DFT results

clean W(110) surface, tetrakis(ethylmethylamido)hafnium adsorbed on a full inhibitor layer of acetylacetone (enol) (bound by Hacac → C5H7O2* + ½ H2; 2.7 per nm²), 1.48 nm² cell / r²SCAN+rVV10 / nearest-neighbour distance from the molecule's Hf to inhibitor H: 3.21 angstrom / Hf height of the precursor above the pristine layer's top heavy atom: 3.7 angstrom / q_Bader of the adsorbed molecule: 0.01 e